Computed values

At the RPBE level, diffusion of Al along the Cu(111)–W(110) coincidence boundary (10:8 interface supercell, azimuthal rotation 5.3°, misfit strain of -0.3% and -2.3% taken up by W) (remark: the same calculation in r2SCAN missed its lab check; an idealized interface) shows an excess energy of Al on a substitutional site over the most favorable Al configuration there of 0.00 eV and an energy difference between the substitutional Al–vacancy pair on Cu sites and the most stable state of Al there of 0.87 eV.
At the PBEsol level, the Zn-decorated Σ9 (114)[1-10] symmetric tilt grain boundary in fcc Cu (0.92 solute atoms/nm²) (remark: the same calculation in r2SCAN missed its lab check; a lower structure may exist) shows an E_seg at the most stable site (reference: most stable site in bulk Cu, negative = bound) of -0.09 eV.
At the rev-vdW-DF2//r2SCAN+rVV10 level, Ta(NtBu)(NEt2)3 adsorbed on Si(111), with one CH3 on each top Si atom (coverage 0.65 per nm², intact) (remark: not checked against measurements) shows an energy of adsorption, negative when adsorption is favorable of -0.74 eV.
At the HSE06 ΔSCF on r2SCAN+rVV10 geometries level, an F atom (bonded to Nb; accepting an H bond from O; one of 4 alike) of intact adsorbed NbF5 on α-cristobalite SiO2(101) with 4.9 single silanols per nm² (coverage 0.61 per nm²) (remark: not checked against measurements) shows a ΔBE F 1s vs. gaseous NbF5 reference averaged over 5 F atoms bonded to Nb of -1.50 eV.
At the DD-PBE0 + transition-state theory with r2SCAN prefactors level, interstitial H in amorphous In-Ga-Zn-O with an In:Ga:Zn atomic ratio of 2:3:1 (N = 174 atoms, sample 8) (remark: a learned potential made the glass; the activation energy is too high, to judge by measurements) shows a log10 of the diffusion pre-exponential factor D0 in cm²/s, charge state +1, 100 to 400 °C of -1.2.
At the PW6B95-D3(BJ)//ωB97X-D3(BJ) level, the protolytic elimination of HCl from Mo(OH)Cl4 + H2O to form Mo(OH)2Cl3 in the gas phase (remark: the same calculation in ωB97M-V missed its lab check on transition metals' reaction enthalpies) shows an enthalpy change from reactants to products at 298 K of 0.9 kJ/mol.
At the DD-PBE0 on HSE06 geometries level, the Cl–Ga complex (Cl_C–Ga_Si) in 4H-SiC (4H polytype, charge -1, spin 1/2, on the hexagonal site of C and the hexagonal site of Si, about C1 symmetry, nucleus: Cl with 2 Si at 2.15 to 2.45 Å and 1 Ga at 2.32 Å, part of the defect, 2.45 Å from the atom with the most spin) (remark: the isotropic part lacks core polarization) shows a Fermi contact term for ³⁵Cl of 16.1 MHz and a ³⁵Cl dipolar hyperfine constant T (A∥ = a_iso + 2T) of 2.66 MHz.
According to B3LYP-D4/C-PCM, the first transition state in the aqueous oxidation of the Ge-Si bond of GeH(OH)2-SiH3 (a cluster model of SiGe) by H2O2 with F⁻ (3 further explicit waters, etchant at 1 mol/L, its parts already together, multistep oxidation; at this point: Si-F forms) has a Ge–Si distance to the leaving group of 2.395 angstrom and an imaginary-mode frequency νi (magnitude) of 63 1/cm.
According to HSE06 on r2SCAN+rVV10 geometries, polar orthorhombic (Pca21) Hf0.5Zr0.5O2 with uncompensated vacancies on 1.56% of the O sites ((001) film at 0% biaxial strain, one quasi-random Hf16Zr16O63 cell, lowest unconstrained path found for polarization reversal in 32 formula units) has a calculated band gap (at the transition state) of 2.49 eV.
According to r2SCAN ΔSCF on r2SCAN+rVV10 geometries, an S atom (in F4S; bonded to 4 F) of reacted SF6 (split into F4S (on La) and 2 × F (on La)) on pristine hexagonal La2O3(0001) (0.83 nm⁻² coverage) (remark: not checked against measurements; other products may be lower) has a S 2p3/2 initial-state shift vs. S bound to 6 F in SF6(g) of -3.63 eV.
At the r2SCAN ΔSCF on r2SCAN+rVV10 geometries level, a Ti atom (bonded to 4 O, and to N of the surface) of intact adsorbed Ti(OiPr)4 on pristine β-Si3N4(0001) (0.67 nm⁻² coverage) (remark: its lab check passed, but had no case like this; the surface is metastable, as it has a lower form; its calibration, in a metal, may not carry over; less sure, as electrons probably drifted into a level that the hole pulls down; less sure for a transition metal in a compound) shows a Ti 2p3/2 binding energy (referenced to the vacuum level of the adsorbate-free surface, calibrated to one measured line) of 463.05 eV.
At the HSE06 level, Ni on the Ga site (Ni_Ga) in zinc-blende GaAs (neutral defect with 3 unpaired electrons) (remark: from a small supercell, whose images affect the defect strongly) shows an onsite force constant Φii of the nickel atom along any direction of 8.6 eV/Å².